{"formula": "orthorhombic nickel monosilicide", "sg": "Pnma", "case": "(100)-oriented surface, 5.2 Å slab", "xc": "GGA-PBE", "electron work function [eV]": 4.92, "lab value": "NiSi (Pnma): work function 4.82 eV"}
{"formula": "monoclinic AlTaN2O", "sg": "Cc", "case": "neutral O_i center, supercell size: 40 atoms", "xc": "WC", "calculated maximum gap around the Fermi energy [eV]": 2.840, "calculated highest occupied to lowest unoccupied eigenvalue gap [eV]": 2.840}
{"formula": "orthorhombic RuC2", "sg": "Pmmn", "case": "neutral V_Ru center, 24-atom supercell, Ru-rich conditions", "xc": "GGA-PBEsol", "formation enthalpy [eV]": 0.59}
{"formula": "monoclinic Sc5AlN6", "sg": "C2/m", "case": "Se_N center (next to 6 Sc), 1-in-12 replacement", "xc": "SevenNet-0 (machine-learned potential)", "substitution energy E_sub [eV]": 3.02}
{"formula": "InAlPSb", "sg": "R3m", "case": "(11-20) surface, 10.8 Å film", "xc": "PW91", "calculated direct gap E_g,dir [eV]": 0.863}
{"formula": "trigonal InGa2P2As", "sg": "P3m1", "xc": "GGA-PBEsol", "c13 [GPa]": 37.53, "c33 [GPa]": 147.6, "c44 [GPa]": 36.60, "Poisson's ratio (Hill)": 0.261, "empirically estimated Vickers hardness [GPa]": 6.212}
{"formula": "corundum-type indium(III) oxide", "case": "(0001)-oriented surface, 9.7 Å slab", "xc": "HSE06@PBE", "ionization energy [eV]": 7.48, "lab value": "In2O3 (Ia-3): ionisation energy 8.15 eV"}
{"formula": "GeSiO4", "sg": "C2221", "case": "neutral Si vacancy, 24-atom cell", "xc": "HSE06@PBE", "calculated highest occupied to lowest unoccupied eigenvalue gap [eV]": 2.759, "net μ_spin per cell [μB]": 4, "largest single-site spin moment (m_max) [μB]": 0.594}
{"formula": "SiAl7", "sg": "P4/mmm", "case": "Cd substituting for Si, 1 in 8", "xc": "r²SCAN", "substitution energy E_sub [eV]": 0.12}
{"formula": "Ga2TeSe", "case": "sheet", "xc": "PET-OMAD-S (machine-learned potential)", "mean in-plane stiffness (2D Young's modulus) [N/m]": 59.53}
{"formula": "monoclinic K6Au2Si5Ge3", "sg": "Pm", "xc": "GGA-PBEsol", "mean atomic volume [A^3/atom]": 29.0}
{"formula": "FeSb2 (iron diantimonide)", "case": "film with its surfaces parallel to the (010) planes, about 13 Å thick, with phosphorus in place of the outermost antimony", "xc": "GGA-PBE", "mean nearest-neighbor separation [Å]": 2.409, "distance between the outermost atomic planes [Å]": 10.28, "distance from a substituted site to the nearest host atom in the film [Å]": 2.122}
{"formula": "rhombohedral NaBiF4 (sodium bismuth fluoride)", "sg": "R-3m", "xc": "GGA-PBE", "unit cell dimension a [Å]": 4.121, "length of lattice vector c [Å]": 19.30}
{"formula": "rhombohedral PbCdSSe", "sg": "R3m", "case": "neutral O_i center, supercell size: 28 atoms", "xc": "HSE", "calculated maximum gap around the Fermi energy [eV]": 1.838, "calculated highest occupied to lowest unoccupied eigenvalue gap [eV]": 1.838}
{"formula": "rhombohedral CuZnO2", "sg": "R3m", "case": "In_Zn center, x_In = 25%", "xc": "MS2", "near-Fermi-level density of states (DOS, window half-width ≈ 0.4 eV) [states/eV per atom]": 0.461}
{"formula": "VCoSi", "sg": "Pnma", "case": "(010) surface, 5.3 Å film", "xc": "GGA-PBE", "electron work function [eV]": 4.67}
{"formula": "MnFe6", "sg": "C2/m", "case": "(100) surface, 13.3 Å film", "xc": "GGA-PBE", "near-Fermi-level density of states (DOS, window half-width ≈ 0.2 eV) [states/eV per atom]": 1.053, "spin polarization near the Fermi level [%]": 23.61, "largest single-site spin moment (m_max) [μB]": 2.709}
{"formula": "tetragonal BiSi2TaO8", "sg": "I-4m2", "xc": "DFT-LDA", "mean clamped-ion dielectric constant": 4.850}
{"formula": "hexagonal LuYIr6B2C2", "sg": "P-6m2", "xc": "GGA-PBE", "mean atomic volume [A^3/atom]": 13.3}
{"formula": "CdI2-type magnesium bromide", "case": "2D sheet, number of layers: 1", "xc": "PBE+D3(BJ)", "calculated band gap [eV]": 4.85, "lab value": "bulk MgBr2 (P-3m1): band gap 8.2 eV"}
{"formula": "monoclinic Lu4S5O", "sg": "C2", "xc": "HSE06@PBE", "calculated band gap [eV]": 3.48}
{"formula": "rutile SnO2", "sg": "P42/mnm", "case": "(100) surface, 7.2 Å film", "xc": "DFT-LDA", "CBM depth below vacuum [eV]": 6.59, "lab value": "SnO2 (P42/mnm): electron affinity 4.9 eV"}
{"formula": "Rb2Sb2Al2O7", "sg": "P-3m1", "xc": "PBE0@PBE", "calculated band gap [eV]": 5.42}
{"formula": "ferroelectric LN", "case": "(11-20)-oriented surface, 5.1 Å slab", "xc": "GGA-PBE", "CBM depth below vacuum [eV]": 3.18, "lab value": "LiNbO3 (R3c): electron affinity 1.5 eV"}